Compound & Space group & Method & Remark & Average distance from the Zr site to its 6 nearest neighbors [Å] \\
\hline
Zr3GeO8 & C2/m & PBEsol & - & 2.091 \\
HfZrNb$_2$N$_4$ & No. 10 & PBEsol & - & 2.240 \\
Pb2ZrTiO6 & P4/mmm & PBE & doubtful & 2.078 \\
ZrSSe & P2/m & PBE+D3(BJ) & - & 2.622 \\
ZrTiV$_2$O$_8$ & No. 8 & PBEsol & - & 2.066 \\
W$_3$ZrO$_8$ & No. 10 & PBE & - & 2.138 \\
HfZrS4 & P2/m & PBE+D3(BJ) & - & 2.556 \\
Zr$_2$S$_2$SeTe & No. 6 & PBE+D3(BJ) & - & 2.694 \\
ZrSnGe$_2$O$_8$ & No. 10 & PBEsol & - & 2.076 \\
TiZrSe$_2$Te$_2$ & No. 6 & PBE+D3(BJ) & - & 2.766 \\
SnZrS$_2$Se$_2$ & No. 10 & PBE+D3(BJ) & - & 2.656 \\
HfZrSe$_2$Te$_2$ & No. 10 & r2SCAN & - & 2.775 \\